Computed values

scandium indium oxide ScIn3O6 (R3), -1% uniaxial strain along [0001] by PBEsol → mean transverse strain 0.262 %
V5B2Si (I4/mcm), +1% uniaxial strain along [110] by r2SCAN → mean transverse strain -0.211 %
tungsten molybdenum nitride WMo2N3 (P-3m1), -1% uniaxial strain along [1-100] by PBEsol → mean transverse strain 0.249 %
zirconium tin selenide ZrSn3Se8 (P-3m1), +3% uniaxial strain along [1-100] by PBE+D3(BJ) → mean transverse strain -1.007 %
yttrium scandium indium nitride YSc2InN4 (I4/mmm), -1.5% uniaxial strain along [110] by PBE → mean transverse strain 0.338 %
CdI2-type hafnium disulfide, +2% uniaxial strain along [11-20] by PBE+D3(BJ) → mean transverse strain -0.353 %
calcium zinc nitride Ca2ZnN2 (I4/mmm), +1.2% uniaxial strain along [110] by PBE → mean transverse strain -0.218 %
wurtzite InP (P63mc), +2.4% uniaxial strain along [0001] by PBEsol → mean transverse strain -0.510 %
TlGaSSe (P-6m2), -2% uniaxial strain along [1-100] by PBE+D3(BJ) → mean transverse strain 0.552 %
Cs2Ba3Sr3 (R3m), +1% uniaxial strain along [0001] by PBE → mean transverse strain -0.088 %
HfZrTiN3 (P3m1), -0.5% uniaxial strain along [0001] by PBE → mean transverse strain 0.151 %
Sn2GeTe3 (P-3m1), +2.4% uniaxial strain along [1-100] by PBE → mean transverse strain -0.623 %
alpha-chromium(III) oxide, +1.5% uniaxial strain along [11-20] by PBEsol → mean transverse strain -0.481 %
SrMnSbF (P4/nmm), +3% uniaxial strain along [001] by PBEsol → mean transverse strain -0.934 %
Sr4PtO6 (R-3c), -2% uniaxial strain along [1-100] by PBEsol → mean transverse strain 0.590 %
Ga4N3As (P3m1), -3% uniaxial strain along [1-100] by LDA → mean transverse strain 0.698 %